First-principles data

DFT-r2SCAN predicts that Zn2SnO4 (P4122) doped with 3.1×10^21 cm^-3 Ta on Sn sites (25% substitution) (periodic charge-neutral doping, pristine r2SCAN lattice constants, SOC not included) (remark: not checked against measurements) has a band centre of the lowest Ta d band within the conduction band, measured from the valence band maximum of 4.10 eV, an onset of the lowest Ta d-derived states in the conduction band above the valence band maximum of 3.85 eV, a top of the lowest resonant Ta d band in the CB, measured from the VBM of 4.26 eV, a lowest CB Ta d level occupation of 10 % and a localisation on the Ta atom of the lowest Ta d band in the conduction band of 59 %.
DFT-HSE06 gives Ca on Sn's site in rutile SnO2 (P42/mnm) (charge +1, spin 3/2, about Cs symmetry, nucleus: Sn with 6 O at 1.98 to 2.13 Å, 2.13 Å from the atom with the most spin) (remark: the ground state is unsure; the isotropic part lacks core polarization) a smallest-magnitude principal value of the ¹¹⁹Sn hyperfine tensor of 38.5 MHz, an intermediate-magnitude principal value of the ¹¹⁹Sn hyperfine tensor of 40.2 MHz and a principal ¹¹⁹Sn hyperfine coupling constant of largest magnitude of 43.5 MHz.